DFT results

r2SCAN+rVV10 predicts that C13H13N3O3 (P-1) has an average net Bader charge per C atom of 0.27 e, an average net Bader charge per H atom of 0.07 e, an average net Bader charge per O atom of -0.74 e and an average net Bader charge per N atom of -0.76 e.
DFT-r2SCAN predicts that the yttrium ruthenium gold carbide Y₂RuAuC (P4/mmm, No. 123) has an average net Bader charge per Y atom of 1.79 e, an average net Bader charge per Ru atom of -0.42 e, an average net Bader charge per Au atom of -1.56 e and an average net Bader charge per C atom of -1.60 e.